near-interface regular Ga–O bond, a-Al$_2$O$_3$ on a-InGaZn$_4$O$_7$, 0.3 Å into the amorphous InGaZn4O7 from interface 1, total charge 0, reaction: Ga-O + H2 → Ga-H + H-O
functional: hybrid DFT (HSE06)
remark: one path at one site in one model; an end point may not be fully relaxed; not checked against measurements
ΔE‡ (forward): 0.96 eV

threefold-coordinated N with a dangling bond (bonded to three Ga) near SiO$_2$/GaN interfaces on polar GaN faces, 1.0 Å into the GaN from interface 2, the N face, (000-1), of GaN against SiO2, total charge 0, reaction: N• + H2 → N-H + H
functional: HISS
remark: one path at one site in one model; the reactants have a lower arrangement; not checked against measurements
ΔE‡ (forward): 0.55 eV

trivalent silicon defect (neighbors: 2 Ge + 1 O) near the interface of Si-lattice-matched strained Si$_{0.75}$Ge$_{0.25}$(001) with a HfO$_2$-on-SiO$_2$ dielectric, 0.4 Å into the Si0.75Ge0.25 from interface 4, the lower (001) face of Si0.75Ge0.25 against SiO2, total charge 0, reaction: Si• + H2O → Si-OH + H
functional: DFT (r2SCAN)
remark: one path at one site in one model; the released atom ends up bonded, not free; not checked against measurements
ΔE‡ (forward): 1.77 eV

Si dangling bond back-bonded to three Si atoms near the HfSiO$_4$/Si(001) interface, 0.5 Å into the Si from interface 2, the lower (001) face of Si against HfSiO4, total charge 0, reaction: Si-H → bare Si + H in a nearby bond
functional: HISS
remark: one path at one site in one model; the same calculation in HSE06 missed its lab check
ΔE‡ (forward): 2.79 eV
reverse barrier: 0.70 eV
reaction energy (negative = exothermic): 2.08 eV

Si4O5N2 on Si(001), Si dangling bond (backed by three Si, a model of the Pb1 centre) near the interface, 1.0 Å into the Si from interface 2, total charge 0, reaction: among the atoms of Si-F + H2O, a step that breaks Si-F and Si-O and forms Si-O and Si-F
functional: RPBE
remark: one path at one site in one model; a more direct path may be much lower; not checked against measurements
ΔE‡ (forward): 2.35 eV
reverse barrier: 1.52 eV

an O vacancy near the interface of amorphous SiO2 on amorphous InGaZnO4, 5.9 Å into the amorphous SiO2 from interface 2, total charge +1, reaction: Si-H-Si → Si-Si + H on a nearby anion
functional: hybrid DFT (HSE06)
remark: one path at one site in one model; not checked against measurements
ΔE‡ (forward): 2.22 eV
reverse barrier: 1.92 eV
reaction energy (negative = exothermic): 0.30 eV

regular Hf-O bond near the interface of monoclinic HfO2(001) on amorphous SiO2, 0.3 Å into the monoclinic HfO2 from interface 1, total charge 0, reaction: Hf-O + H2O → Hf-OH + H-O
functional: DFT (r2SCAN)
remark: one path at one site in one model; not checked against measurements
ΔE‡ (forward): 1.48 eV
reverse barrier: 0.88 eV
reaction energy (negative = exothermic): 0.59 eV

gallium dangling bond back-bonded to three nitrogen atoms near the interface of Si$_3$N$_4$ on polar GaN faces, 0.6 Å into the GaN from interface 1, the Ga face, (0001), of GaN against Si3N4, total charge 0, reaction: Ga-H → bare Ga + H on a nearby anion
functional: DFT (r2SCAN)
remark: one path at one site in one model; not checked against measurements
ΔE‡ (forward): 1.57 eV
reverse barrier: 0.28 eV
reaction energy (negative = exothermic): 1.29 eV

Si•(Si₂O) dangling bond near the SiO$_2$/Si$_{0.75}$Ge$_{0.25}$(001) interface with the Si$_{0.75}$Ge$_{0.25}$ held to the Si in-plane lattice, 0.7 Å into the Si0.75Ge0.25 from interface 2, total charge 0, reaction: Si• + H2O → Si-OH + H
functional: DFT (r2SCAN)
remark: one path at one site in one model; the released atom ends up bonded, not free; not checked against measurements
ΔE‡ (forward): 0.08 eV
reverse barrier: 1.18 eV
reaction energy (negative = exothermic): -1.10 eV

undercoordinated Si atom with three C neighbours near the interface of 4H-SiC/SiO$_2$ on the polar faces of the 4H-SiC, 0.8 Å into the 4H-SiC from interface 1, the Si face, (0001), of 4H-SiC against SiO2, total charge +1, reaction: Si-H + H on an anion → bare Si + H2
functional: HISS
remark: one path at one site in one model; the H2 is bound to the site; the same calculation in HSE06 missed its lab check
ΔE‡ (forward): 1.05 eV
reverse barrier: 0.41 eV
reaction energy (negative = exothermic): 0.65 eV

regular arsenic-arsenic bond near the interface of Al$_2$O$_3$ with the arsenic-terminated (001) face of In$_{0.5}$Ga$_{0.5}$As, 1.2 Å into the In0.5Ga0.5As from interface 1, the upper As-terminated (001) face of In0.5Ga0.5As against Al2O3, total charge 0, reaction: among the atoms of As-As + H2, a step that breaks As-As and H-H and forms As-H and As-H
functional: r2SCAN+rVV10
remark: one path at one site in one model; a more direct path may be much lower; not checked against measurements
ΔE‡ (forward): 0.98 eV
reverse barrier: 0.64 eV

a Ga dangling bond (backed by three N) near the interface of Al2O3 on Al0.25Ga0.75N(0001), 0.9 Å into the Al0.25Ga0.75N from interface 1, the Ga face, (0001), of Al0.25Ga0.75N against Al2O3, total charge 0, reaction: Ga• + HCl → Ga-Cl + H
functional: RPBE
remark: one path at one site in one model; the released atom ends up bonded, not free; not checked against measurements
ΔE‡ (forward): 0.06 eV
reverse barrier: 0.39 eV
reaction energy (negative = exothermic): -0.33 eV